Sn2Te2Se (R-3m), sheet, 2 monolayers
functional: LDA
remark: doubtful: the k-mesh, or the interpolation on it, may be too coarse
density of states within about 0.2 eV of the Fermi level: 0.436 states/eV per atom

BaAgSi (Immm), (100) surface plane, film thickness 4.5 Å
functional: r2SCAN
remark: doubtful
density of states within about 0.2 eV of the Fermi level: 0.546 states/eV per atom

MgAgSn (I4/mmm), (110) surface plane, film thickness 9.0 Å
functional: r2SCAN+SOC
density of states within about 0.2 eV of the Fermi level: 0.265 states/eV per atom

Ru3PtGeSi3 (P4mm), (110) surface plane, film thickness 8.5 Å
functional: PBEsol
remark: doubtful
density of states within about 0.2 eV of the Fermi level: 0.397 states/eV per atom